Calculated properties

hexagonal Mn2Si in P6_3/mmc was studied in r2SCAN meta-GGA, where its permittivity at 633 nm (ε1) equals -0.22 and its permittivity at 633 nm (ε2) equals 18.

monoclinic CoHf3Te in P2_1/m was studied in r2SCAN meta-GGA, where its permittivity at 633 nm (ε1) equals 4.9 and its permittivity at 633 nm (ε2) equals 20.

orthorhombic Mg2Pt5Sb in Pbam was studied in r2SCAN meta-GGA, where its permittivity at 633 nm (ε1) equals -11 and its permittivity at 633 nm (ε2) equals 36.

Within r2SCAN meta-GGA, Ca2Ni6As5 in I4/mmm is found to have a permittivity at 633 nm (ε1) of -1.0 and a permittivity at 633 nm (ε2) of 12.

Within r2SCAN meta-GGA, rhombohedral CFe2Zn in R3m is found to have a permittivity at 633 nm (ε1) of -0.02 and a permittivity at 633 nm (ε2) of 23.

Within r2SCAN meta-GGA, orthorhombic Pd4Zn in Fdd2 is found to have a permittivity at 633 nm (ε1) of -6.4 and a permittivity at 633 nm (ε2) of 25.

Within r2SCAN meta-GGA, orthorhombic In3LaMgRh in Pmma is found to have a permittivity at 633 nm (ε1) of -1.9 and a permittivity at 633 nm (ε2) of 31.

tetragonal ordered ZnGa4.5Al0.5 in P4/mmm was studied in r2SCAN meta-GGA, where its permittivity at 633 nm (ε1) equals -47 and its permittivity at 633 nm (ε2) equals 19.

Au6InAl in C2/m was studied in r2SCAN meta-GGA, where its permittivity at 633 nm (ε1) equals -16 and its permittivity at 633 nm (ε2) equals 13.

Within r2SCAN meta-GGA, Sr2YIrO6 in Fm-3m is found to have a permittivity at 633 nm (ε1) of 4.5 and a permittivity at 633 nm (ε2) of 0.25.

Within r2SCAN meta-GGA, C15 LaPt2 is found to have a permittivity at 633 nm (ε1) of -3.5 and a permittivity at 633 nm (ε2) of 24.

hexagonal CMnTi in P-62m was studied in r2SCAN meta-GGA, where its permittivity at 633 nm (ε1) equals 28 and its permittivity at 633 nm (ε2) equals 28.

tetragonal AlIrRhTa in I-4m2 was studied in r2SCAN meta-GGA, where its permittivity at 633 nm (ε1) equals 14 and its permittivity at 633 nm (ε2) equals 19.

tetragonal Ru4SnY5 in P4/mmm was studied in r2SCAN meta-GGA, where its permittivity at 633 nm (ε1) equals -2.5 and its permittivity at 633 nm (ε2) equals 15.

monoclinic AuNbPd4 in C2/m was studied in r2SCAN meta-GGA, where its permittivity at 633 nm (ε1) equals -0.35 and its permittivity at 633 nm (ε2) equals 28.

monoclinic CuInSn in C2/m was studied in r2SCAN meta-GGA, where its permittivity at 633 nm (ε1) equals -32 and its permittivity at 633 nm (ε2) equals 24.